Simulation summary

Q: What does transition-state theory on ωB97M-V//r2SCAN+rVV10 with a CCSD(T) cluster correction give for the reaction SnH4(g) + H* → SnH3* + H2(g) (exchange with a surface group; the two bonds swap partners) at a surface Ge atom next to Si on H-terminated Si(001)-(2×1) (2.36 nm² cell) (remark: not checked against measurements)?
A: The log10 of the gas-surface reaction rate in s⁻¹ per free site at a reactant gas pressure of 1 Torr and 400 °C is -11.8, the log10 of the gas-surface reaction rate in s⁻¹ per free site at a reactant gas pressure of 1 Torr and 600 °C is -8.3, the log10 of the gas-surface reaction rate in s⁻¹ per free site at a reactant gas pressure of 1 Torr and 800 °C is -6.1, the log10 of the gas-surface reaction rate in s⁻¹ per free site at a reactant gas pressure of 1 Torr and 1000 °C is -4.5, the log10 of the rate constant in s⁻¹ from the adsorbed state at 400 °C is -4.1 and the log10 of the rate constant in s⁻¹ from the adsorbed state at 600 °C is -0.3.

Q: What does transition-state theory on RPBE//r2SCAN+rVV10 give for the etch step (*Si)3SiH + HCl(g) → (*Si)2SiHCl + *SiH (HCl breaking the Si-Si back bond) on Si(111) with every top Si atom bearing a single H (1.15 nm² cell) (remark: r2SCAN+rVV10 missed its lab check on barriers)?
A: The log10 of the rate of passing over the activation barrier in s⁻¹ per available site, gas reactant at 1 Torr, 25 °C is -31.0, the log10 of the rate of passing over the activation barrier in s⁻¹ per available site, gas reactant at 1 Torr, 250 °C is -16.3 and the log10 of the rate of passing over the activation barrier in s⁻¹ per available site, gas reactant at 1 Torr, 600 °C is -8.4.

Task: estimate the transition-state theory on rev-vdW-DF2//r2SCAN+rVV10 result for the reaction HfCl4 → HfCl3* + Cl* (dissociative adsorption) on bare α-quartz SiO2(0001), closed by siloxane bridges (1.44 nm² cell) (remark: r2SCAN+rVV10 missed its lab check on barriers; a lower path may exist; may be largely strain; the saddle may be that of another motion).
Answer: log10 of the gas-surface reaction rate in s⁻¹ per free site at a reactant gas pressure of 1 Torr and 100 °C -48.8, log10 of the gas-surface reaction rate in s⁻¹ per free site at a reactant gas pressure of 1 Torr and 200 °C -38.3, log10 of the gas-surface reaction rate in s⁻¹ per free site at a reactant gas pressure of 1 Torr and 300 °C -31.5, log10 of the gas-surface reaction rate in s⁻¹ per free site at a reactant gas pressure of 1 Torr and 400 °C -26.7, log10 of the rate constant in s⁻¹ from the adsorbed state at 100 °C -41.0 and log10 of the rate constant in s⁻¹ from the adsorbed state at 200 °C -29.8

Task: estimate the transition-state theory on ωB97M-V//r2SCAN+rVV10 result for the etch step *AlCl + *OH + HCl(g) → *AlCl-Cl + H2O(g) (HCl turning OH into H2O) on chlorinated α-Al2O3(0001), with 5.1 terminal Cl and 5.1 bridging OH per nm² (1.37 nm² cell) (remark: not checked against measurements).
Answer: log10 of the rate of passing over the activation barrier in s⁻¹ per available site, gas reactant at 1 Torr, 25 °C -21.4, log10 of the rate of passing over the activation barrier in s⁻¹ per available site, gas reactant at 1 Torr, 250 °C -11.3, log10 of the rate of passing over the activation barrier in s⁻¹ per available site, gas reactant at 1 Torr, 600 °C -5.9 and log10 of the rate constant (s⁻¹) from the adsorbed state at 25 °C -13.4

Q: What does transition-state theory on ωB97M-V//r2SCAN+rVV10 with a CCSD(T) cluster correction give for the reaction SiCl2(g) + H* → SiHCl2* (insertion in a surface bond) at a surface Ge atom on Ge(110):H (1.36 nm² cell) (remark: not checked against measurements)?
A: The log10 of the gas-surface reaction rate in s⁻¹ per free site at a reactant gas pressure of 1 Torr and 300 °C is -2.2, the log10 of the gas-surface reaction rate in s⁻¹ per free site at a reactant gas pressure of 1 Torr and 400 °C is -1.7, the log10 of the gas-surface reaction rate in s⁻¹ per free site at a reactant gas pressure of 1 Torr and 500 °C is -1.2, the log10 of the rate constant in s⁻¹ from the adsorbed state at 300 °C is 5.8, the log10 of the rate constant in s⁻¹ from the adsorbed state at 400 °C is 6.8 and the log10 of the rate constant in s⁻¹ from the adsorbed state at 500 °C is 7.5.

Q: What does transition-state theory on HSE06-D3(BJ)//r2SCAN+rVV10 give for the reaction PH3(g) → PH2* + H* (dissociative adsorption; PH2 goes to the Ge atom and H to the Sn atom) at the two atoms of one dimer (bare Ge and bare Sn) on clean Ge(001)-(2×1) surface (2.56 nm² cell) (remark: r2SCAN+rVV10 missed its lab check on barriers)?
A: The log10 of the gas-surface reaction rate in s⁻¹ per free site at a reactant gas pressure of 1 Torr and 300 °C is 1.6, the log10 of the gas-surface reaction rate in s⁻¹ per free site at a reactant gas pressure of 1 Torr and 400 °C is 1.7, the log10 of the gas-surface reaction rate in s⁻¹ per free site at a reactant gas pressure of 1 Torr and 500 °C is 1.8, the log10 of the rate constant in s⁻¹ from the adsorbed state at 300 °C is 2.3, the log10 of the rate constant in s⁻¹ from the adsorbed state at 400 °C is 3.8 and the log10 of the rate constant in s⁻¹ from the adsorbed state at 500 °C is 4.9.